| Crystal | System | Functional | Remark | Result |
|---|---|---|---|---|
| bare (111) face of copper | reaction HfCp(NMe2)3 → C11H22HfN3* + H* (by C-H scission; HfCp(NMe2)3 = (cyclopentadienyl)tris(dimethylamido)hafnium) at a full inhibitor layer of 1-hexyne (bound by BuCCH → C6H9* + ½ H2; 6.1 per nm²), less one molecule per cell,, 1.48 nm² cell | rev-vdW-DF2//r2SCAN+rVV10 | not checked against measurements; a surface atom is drawn up, over an unknown barrier; from a constrained structure, not a true saddle | ΔE‡ relative to the separated reactants 2.72 eV; activation barrier from the adsorbed state 3.33 eV; change in transition-state energy on inhibition, inhibited minus uninhibited, most favourable site on each surface 3.07 eV |
| bare Ir(111) | C atom (bonded to 3 H and C; C-C 1.50 Å) of intact adsorbed acetylacetone (enol), coverage 0.98 per nm² | RPBE ΔSCF on r2SCAN+rVV10 geometries | not checked against measurements | core-level C 1s binding-energy shift (relative to C bonded to 3 H and C in gaseous Hacac, 1.49 Å from its heavy neighbour, after adding the adsorbate-free surface's work function) -1.38 eV |
| bare Ru(0001) versus amorphous TiO2 with 4.1 OH per nm² | initial uptake of (1,3-cyclohexadiene)(p-cymene)ruthenium with no inhibitor, precursor at 10 Pa | transition-state theory on r2SCAN+rVV10 (no better than guessing on published processes) | this method missed its lab check on sticking probabilities; first steps on ideal surfaces, not a film's selectivity; one patch of a glass that a learned potential made; this approach missed its lab check on selectivity; uptake on Ru(0001) may be too high; uptake on TiO2 may be too low | log10 of the uptake rate ratio of Ru(0001) to TiO2 at 150 °C 0.7 |
| amorphous Al2O3 with 7.2 OH per nm² | reaction [C4H10O3P]* + Mo(cht)(CO)3 → [C4H10O3P]Mo(cht)(CO)2* + CO (Mo(cht)(CO)3 = tricarbonyl(cycloheptatriene)molybdenum) at a full inhibitor layer of butylphosphonic acid (bound by BuPO3H2 + OH* → PC4H10O3* + H2O; 5.4 per nm²), less one molecule per cell,, 1.11 nm² cell | r2SCAN+rVV10 | an unconfirmed saddle; one patch of a glass that a learned potential made; the reference layer relaxed to a lower form; the slab has a lower form | transition-state Mo–O distance (reacting atoms) 2.58 Å; transition-state Mo–C distance (reacting atoms) 2.74 Å |
| a-In–Ga–Zn–O with cation ratio In:Ga:Zn = 5:1:3 | Zn atom (bonded to 5 O; 2.90 Å from the defect) at an O vacancy holding one H (charge +1; as H on metal; the missing O was bonded to 3 In and 1 Zn; nearest metals In at 2.0 Å, In at 2.4 Å, In at 2.5 Å, Zn at 2.9 Å and In at 3.4 Å) | r²SCAN | such values missed their lab check; a learned potential made the glass; the structure isn't a minimum in HSE06; the sign means little, as η is near 1 | electric quadrupole interaction constant C_Q(⁶⁷Zn) -29.1 MHz; electric field gradient asymmetry parameter 0.91 |
| low-density a-InGaZnO4 model with ρ = 5.24 g·cm⁻³ | 96 O atoms, defect-free, quenched sample 2 | r2SCAN with semicore states | such values missed their lab check; a learned potential made the glass | mean absolute C_Q(¹⁷O) (all sites) 3.86 MHz; mean absolute ¹⁷O quadrupolar coupling constant C_Q over the 55 sites coordinated by 3 metal atoms 4.69 MHz; mean absolute ¹⁷O quadrupolar coupling constant C_Q over the 41 sites coordinated by 4 metal atoms 2.74 MHz |
| 5-layer stack of WS2 in AbA CaC BcB AbA BaB stacking | sites lettered from the bottom, anions in capitals | r2SCAN+rVV10 | not checked against measurements | CBM energy at 0.53 of the distance from Γ to K, referenced to the top-surface vacuum level -4.034 eV; wavefunction weight on layer 1 from the bottom at the conduction band edge Ec 1 %; wavefunction weight on layer 2 from the bottom at the conduction band edge Ec 7 %; wavefunction weight on layer 3 from the bottom at the conduction band edge Ec 23 %; wavefunction weight on layer 4 from the bottom at the conduction band edge Ec 44 %; wavefunction weight on layer 5 from the bottom at the conduction band edge Ec 24 % |
| isolated neutral Cl–Ir atom pair | lowest electronic state found, relative to the separate atoms | scalar-relativistic r2SCAN | not checked against measurements; lacks spin-orbit coupling, which matters here | interatomic potential energy U(r) at r = 1 Å 130.3 eV; interatomic potential energy U(r) at r = 1.1 Å 79.40 eV; interatomic potential energy U(r) at r = 1.2 Å 48.21 eV; interatomic potential energy U(r) at r = 1.3 Å 28.62 eV; interatomic potential energy U(r) at r = 1.4 Å 16.12 eV; interatomic potential energy U(r) at r = 1.5 Å 8.126 eV |
| amorphous HfO2 sandwiched between TiN(001) electrodes with 5.2 additional O atoms/nm² | Ti atom (bonded to 1 H at 1.78 Å and 6 N at 2.05 to 2.18 Å; bonded to the added H; 2.2 Å into the electrode from the electrode's outer plane) at interstitial H (3.2 Å into the electrode from the electrode's outer plane) in a stack | PBEsol ΔSCF on r2SCAN geometries | atoms' shifts narrowly missed their lab check; one small model of the interface; the stack has a lower, rebuilt form | EB(Ti 2p3/2) relative to EF, calibrated to one measured peak 455.54 eV; shift in the titanium 2p binding energy from its average in the interior of the electrode in the structure without the defect 0.03 eV; initial-state Ti 2p CLS vs. the mean electrode-interior line without the defect 0.02 eV; screening contribution to the Ti 2p binding-energy shift, referenced to the average inside the electrode of the defect-free stack 0.01 eV |
| bare, unpassivated (110) RuAl | surface Ru atom (bonded to 6 Al and 4 Ru, and to O and C of the adsorbate; 0.1 Å above the adsorbate-free surface's top heavy atom; one of 3 alike) beside intact adsorbed tricarbonyl(1,3-cyclohexadiene)ruthenium, coverage 1.00 per nm² | r2SCAN on r2SCAN+rVV10 geometries | - | ground-state q_Bader(Ru) -1.40 e; QTAIM charge of Ru in the presence of the core hole, including the hole's charge -1.30 e; spread of the Ru 3d5/2 initial-state shifts across like atoms (highest minus lowest) 0.06 eV |
| adsorbed HCHO on the silicon-terminated (210) surface of HfSi (indexed with b < c < a) | - | rev-vdW-DF2 | this method missed its lab check | Ead (negative = bound) -1.90 eV; E_form (ref. CH4(g), H2O(g), H2(g)) 0.43 eV |
| W-site-doped 2H-WS2 (P63/mmc) with an atomic ratio Nb/(W + Nb) of 4.17% (7.7×10²⁰ cm⁻³) | bulk layered crystal, periodic array of neutral dopants, at the undoped r2SCAN+rVV10 lattice, no spin-orbit coupling | LAK on r2SCAN+rVV10 geometries | not checked against measurements | E_VBM − EF of the pure host at equal hole concentration with a homogeneous compensating background charge 0.437 eV |